Fe₂Ga₆Sc₃ in Pnma by r²SCAN => Sc 3d orbital occupancy per atom 1.9, occupied Sc 3d band center relative to the Fermi level -1.88 eV, Fe 3d orbital occupancy per atom 6.8, occupied Fe 3d band center relative to the Fermi level -2.46 eV, Ga 4s orbital occupancy per atom 1.1, occupied Ga 4s band center relative to the Fermi level -6.92 eV
Ag₃AuBa₂In₄ in P-4m2 by r²SCAN => Ba 5p orbital occupancy per atom 6.0, occupied Ba 5p band center relative to the Fermi level -13.80 eV, Ag 4d orbital occupancy per atom 9.8, occupied Ag 4d band center relative to the Fermi level -5.00 eV, Au 5d orbital occupancy per atom 9.7, occupied Au 5d band center relative to the Fermi level -4.59 eV
B₂Ca₂MgRh₅ in P4/mbm by r²SCAN => Rh 4d orbital occupancy per atom 8.5, occupied Rh 4d band center relative to the Fermi level -2.40 eV, B 2p orbital occupancy per atom 2.4, occupied B 2p band center relative to the Fermi level -4.05 eV
La3In2Ga4 in C2/m by r²SCAN => In 5p orbital occupancy per atom 2.1, occupied In 5p band center relative to the Fermi level -2.22 eV, Ga 4s orbital occupancy per atom 1.0, occupied Ga 4s band center relative to the Fermi level -6.63 eV, Ga 4p orbital occupancy per atom 2.2, occupied Ga 4p band center relative to the Fermi level -2.25 eV
Hf2PtZn in P4/mmm by r²SCAN => Hf 5d orbital occupancy per atom 3.2, occupied Hf 5d band center relative to the Fermi level -2.77 eV, Pt 5d orbital occupancy per atom 8.9, occupied Pt 5d band center relative to the Fermi level -4.34 eV, Zn 3d orbital occupancy per atom 9.9, occupied Zn 3d band center relative to the Fermi level -7.70 eV
InNiScTe₃ in Cmcm by r²SCAN+rVV10 => Ni 3d orbital occupancy per atom 8.9, occupied Ni 3d band center relative to the Fermi level -1.68 eV, Sc 3d orbital occupancy per atom 1.9, occupied Sc 3d band center relative to the Fermi level -2.25 eV, In 5s orbital occupancy per atom 1.7, occupied In 5s band center relative to the Fermi level -3.93 eV
Ni₉ScZr₂ in R-3m by r²SCAN => Sc 3d orbital occupancy per atom 1.8, occupied Sc 3d band center relative to the Fermi level -2.31 eV, Zr 4d orbital occupancy per atom 3.2, occupied Zr 4d band center relative to the Fermi level -2.79 eV, Ni 3d orbital occupancy per atom 8.8, occupied Ni 3d band center relative to the Fermi level -2.09 eV
HfMnPt₂ in P4/mmm by r²SCAN => Hf 5d orbital occupancy per atom 3.0, occupied Hf 5d band center relative to the Fermi level -3.76 eV, Mn 3d orbital occupancy per atom 5.5, occupied Mn 3d band center relative to the Fermi level -3.32 eV, Pt 5d orbital occupancy per atom 9.0, occupied Pt 5d band center relative to the Fermi level -4.14 eV
GaN₃Sr₃ in P6₃/m by r²SCAN => Ga 4s orbital occupancy per atom 1.0, occupied Ga 4s band center relative to the valence band maximum -7.15 eV, Ga 4p orbital occupancy per atom 1.6, occupied Ga 4p band center relative to the valence band maximum -4.07 eV, N 2p orbital occupancy per atom 4.6, occupied N 2p band center relative to the valence band maximum -1.12 eV
B₁₀IrLa₂ in Pbam by r²SCAN => La 5d orbital occupancy per atom 1.7, occupied La 5d band center relative to the Fermi level -4.31 eV, La 4f orbital occupancy per atom 0.2, occupied La 4f band center relative to the Fermi level -2.69 eV, Ir 5d orbital occupancy per atom 7.6, occupied Ir 5d band center relative to the Fermi level -3.83 eV
Ba₂CaSr in P2/m by r²SCAN => Ba 5p orbital occupancy per atom 6.0, occupied Ba 5p band center relative to the Fermi level -14.62 eV
Au₂PaRb₂Te₄ in C2/m by r²SCAN+rVV10 => Rb 4p orbital occupancy per atom 6.0, occupied Rb 4p band center relative to the valence band maximum -11.89 eV, Au 5d orbital occupancy per atom 9.7, occupied Au 5d band center relative to the valence band maximum -4.59 eV, Pa 6d orbital occupancy per atom 2.7, Pa 5f orbital occupancy per atom 1.9
Tl2PuTa3O12 in R-3m by r²SCAN+U => Pu 5f orbital occupancy per atom 4.7, occupied Pu 5f band center relative to the valence band maximum -2.24 eV, Ta 5d orbital occupancy per atom 2.3, occupied Ta 5d band center relative to the valence band maximum -3.60 eV, O 2p orbital occupancy per atom 4.7, occupied O 2p band center relative to the valence band maximum -2.27 eV
Sn₂V in I4/mcm by r²SCAN => V 3d orbital occupancy per atom 4.0, occupied V 3d band center relative to the Fermi level -1.47 eV, Sn 5s orbital occupancy per atom 1.5, occupied Sn 5s band center relative to the Fermi level -7.01 eV, Sn 5p orbital occupancy per atom 2.6, occupied Sn 5p band center relative to the Fermi level -3.04 eV
Na2WMoO6 in P21/c by r²SCAN+U => W 5d orbital occupancy per atom 3.1, occupied W 5d band center relative to the valence band maximum -5.77 eV, Mo 4d orbital occupancy per atom 3.7, occupied Mo 4d band center relative to the valence band maximum -4.14 eV, O 2p orbital occupancy per atom 5.0, occupied O 2p band center relative to the valence band maximum -4.02 eV
Zn3B7O13Cl in R3c by r²SCAN => Zn 3d orbital occupancy per atom 10, occupied Zn 3d band center relative to the valence band maximum -4.23 eV, B 2p orbital occupancy per atom 1.1, occupied B 2p band center relative to the valence band maximum -5.58 eV, O 2p orbital occupancy per atom 5.0, occupied O 2p band center relative to the valence band maximum -3.37 eV
Fe₃IrPd₁₂ in P4/mmm by r²SCAN => Fe 3d orbital occupancy per atom 6.3, occupied Fe 3d band center relative to the Fermi level -4.14 eV, Pd 4d orbital occupancy per atom 9.3, occupied Pd 4d band center relative to the Fermi level -3.01 eV, Ir 5d orbital occupancy per atom 7.9, occupied Ir 5d band center relative to the Fermi level -2.65 eV
Y8Pt3PTe4 in R-3m by r²SCAN+rVV10 => Te 5s orbital occupancy per atom 1.7, occupied Te 5s band center relative to the Fermi level -12.05 eV, Te 5p orbital occupancy per atom 4.6, occupied Te 5p band center relative to the Fermi level -3.62 eV
AgS₂V in P-6m2 by r²SCAN => Ag 4d orbital occupancy per atom 9.8, occupied Ag 4d band center relative to the valence band maximum -4.72 eV, V 3d orbital occupancy per atom 3.9, occupied V 3d band center relative to the valence band maximum -2.34 eV, S 3p orbital occupancy per atom 4.6, occupied S 3p band center relative to the valence band maximum -4.13 eV
C8H10Cd2N4O10S in P-1 by r²SCAN+rVV10 => Cd 4d orbital occupancy per atom 10, occupied Cd 4d band center relative to the valence band maximum -5.99 eV, C 2p orbital occupancy per atom 2.4, occupied C 2p band center relative to the valence band maximum -5.10 eV, O 2p orbital occupancy per atom 4.9, occupied O 2p band center relative to the valence band maximum -3.26 eV
AsNi₂P in P2₁/c by r²SCAN => Ni 3d orbital occupancy per atom 8.8, occupied Ni 3d band center relative to the Fermi level -2.55 eV, As 4s orbital occupancy per atom 1.7, occupied As 4s band center relative to the Fermi level -11.65 eV, As 4p orbital occupancy per atom 3.6, occupied As 4p band center relative to the Fermi level -4.39 eV
BiIn₁₆Sn₁₂ in Cm by r²SCAN => Sn 5p orbital occupancy per atom 2.4, occupied Sn 5p band center relative to the Fermi level -2.96 eV, Bi 6s orbital occupancy per atom 1.8, occupied Bi 6s band center relative to the Fermi level -10.85 eV, Bi 6p orbital occupancy per atom 3.2, occupied Bi 6p band center relative to the Fermi level -2.77 eV
AuLa₄NaO₈ in Cmmm by r²SCAN => La 5d orbital occupancy per atom 1.2, occupied La 5d band center relative to the valence band maximum -2.08 eV, La 4f orbital occupancy per atom 0.2, occupied La 4f band center relative to the valence band maximum -1.18 eV, Au 5d orbital occupancy per atom 8.7, occupied Au 5d band center relative to the valence band maximum -4.18 eV
Ba5Ge2 in C2/c by r²SCAN => Ba 5p orbital occupancy per atom 6.0, occupied Ba 5p band center relative to the Fermi level -14.58 eV, Ge 4s orbital occupancy per atom 1.8, occupied Ge 4s band center relative to the Fermi level -7.57 eV, Ge 4p orbital occupancy per atom 4.3, occupied Ge 4p band center relative to the Fermi level -1.38 eV